CsCl-type AlRu(110) surface, 16.8 Å film; WC; average DOS within approximately ±0.2 eV of the Fermi level 0.867 states/eV per atom
L12 TiZn3 (Pm-3m); LDA (VWN); average DOS within approximately ±0.2 eV of the Fermi level 0.778 states/eV per atom; average v_F 3.555 10⁵ m/s
SbGaSe2Te (No. 8), 2D form, 2 layers; PBE+D3(BJ) (remark: doubtful); average DOS within approximately ±0.2 eV of the Fermi level 0.160 states/eV per atom
Pb2Mg2Ba(100) surface (No. 129), 4.9 Å film; DFT (PBEsol); average DOS within approximately ±0.2 eV of the Fermi level 0.463 states/eV per atom
Al5N2P2As (No. 160); DFT (PBEsol); average DOS within approximately ±0.2 eV of the Fermi level 0.073 states/eV per atom
Co2SrAs2(101) surface (No. 139), 11.3 Å film; RPBE; average DOS within approximately ±0.2 eV of the Fermi level 0.786 states/eV per atom; largest local spin magnetic moment μ_spin 0.000 μ_B
hexagonal TaSi2(0001) surface, 11.0 Å film; DFT-LDA; average DOS within approximately ±0.2 eV of the Fermi level 0.736 states/eV per atom
NiCuAl (Cm), (010) surface, 8.2 Å film; r2SCAN meta-GGA; average DOS within approximately ±0.2 eV of the Fermi level 0.538 states/eV per atom
HfTaC2 (P4/mmm), (110) surface, 6.8 Å film; optB88-vdW; average DOS within approximately ±0.2 eV of the Fermi level 0.273 states/eV per atom
NbWS2Se2 (Cm); PBE+D3(BJ); average DOS within approximately ±0.2 eV of the Fermi level 0.497 states/eV per atom; G_H 41.89 GPa; isotropic Young's modulus in the Voigt–Reuss–Hill (VRH) scheme 101.6 GPa
NiSi2 (Fm-3m), (111) surface, 12.4 Å film; DFT-LDA; average DOS within approximately ±0.2 eV of the Fermi level 0.318 states/eV per atom
α-Fe(110) surface, 4.0 Å film; PW91; average DOS within approximately ±0.2 eV of the Fermi level 1.218 states/eV per atom; spin polarization near E_F -47.85 %; largest local spin magnetic moment μ_spin 2.520 μ_B
AuO2 (No. 141); DFT (PBEsol); average DOS within approximately ±0.2 eV of the Fermi level 0.388 states/eV per atom
fcc Al(110) surface, 5.7 Å film; DFT (PBEsol) (remark: doubtful); average DOS within approximately ±0.2 eV of the Fermi level 0.261 states/eV per atom
Ni6Pt(100) surface (No. 12), 9.9 Å film; DFT-LDA; average DOS within approximately ±0.2 eV of the Fermi level 1.669 states/eV per atom; spin polarization near E_F -72.15 %
NbTa2P3, (10-10) surface slab, about 10 Å thick ({11-20} on the underlying hexagonal axes), with W for the outermost Ta; DFT (PBEsol); average DOS within approximately ±0.2 eV of the Fermi level 0.638 states/eV per atom
ordered Mg0.25Cd0.75, (111) surface slab, about 10 Å thick, with Zn for the outermost Cd; DFT (PBEsol) (remark: doubtful); average DOS within approximately ±0.2 eV of the Fermi level 0.482 states/eV per atom
AgAl (P-6m2), (11-20) surface, 4.5 Å film; PBE+D3(BJ) (remark: doubtful); average DOS within approximately ±0.2 eV of the Fermi level 0.531 states/eV per atom
AgSr2O4(001) surface (No. 139), 12.5 Å film; AM05 (remark: doubtful); average DOS within approximately ±0.2 eV of the Fermi level 0.216 states/eV per atom
LiInO(110) surface (No. 123), 6.2 Å film; DFT-LDA; average DOS within approximately ±0.2 eV of the Fermi level 0.182 states/eV per atom
NbSiC2(10-10) surface (No. 186), 8.3 Å film; r2SCAN+rVV10; average DOS within approximately ±0.2 eV of the Fermi level 0.307 states/eV per atom
AlN, (001) film, about 10 Å thick, with B for the outermost Al; DFT (PBEsol); average DOS within approximately ±0.2 eV of the Fermi level 0.104 states/eV per atom
CsCl-type CuPd(110) surface, 18.8 Å film; DFT (PBEsol) (remark: doubtful); average DOS within approximately ±0.2 eV of the Fermi level 0.720 states/eV per atom
Ti2HfN3(110) surface (No. 139), 6.5 Å film; DFT (PBEsol); average DOS within approximately ±0.2 eV of the Fermi level 0.359 states/eV per atom
PbZnPdRu(110) surface (No. 99), 6.8 Å film; r2SCAN+SOC; average DOS within approximately ±0.2 eV of the Fermi level 0.648 states/eV per atom
MnNbAs2 (P-3m1), (11-20) surface, 6.8 Å film; DFT (PBEsol); average DOS within approximately ±0.2 eV of the Fermi level 0.815 states/eV per atom; spin polarization near E_F -25.43 %; largest local spin magnetic moment μ_spin 3.398 μ_B
L12 PtFe3(111) surface (No. 221), 8.5 Å film; DFT (PBE); average DOS within approximately ±0.2 eV of the Fermi level 1.200 states/eV per atom; spin polarization near E_F -61.15 %; largest local spin magnetic moment μ_spin 2.822 μ_B
Ge3Si2C (No. 44); DFT-LDA; average DOS within approximately ±0.2 eV of the Fermi level 0.064 states/eV per atom; G_H 73.57 GPa; isotropic Young's modulus in the Voigt–Reuss–Hill (VRH) scheme 178.6 GPa
MoTaS4 (No. 12), 2D form, 1 layer; PBE+D3(BJ); average DOS within approximately ±0.2 eV of the Fermi level 0.470 states/eV per atom
rock salt LaSb(001) surface (No. 225), 9.8 Å film; DFT (PBE) (remark: doubtful); average DOS within approximately ±0.2 eV of the Fermi level 0.086 states/eV per atom
HfTi3N2 (Amm2), (010) surface, 13.9 Å film; DFT (PBEsol); average DOS within approximately ±0.2 eV of the Fermi level 0.690 states/eV per atom
CaN2, (100) surface slab, about 9 Å thick, with Mg for the outermost Ca; DFT (PBE); average DOS within approximately ±0.2 eV of the Fermi level 0.587 states/eV per atom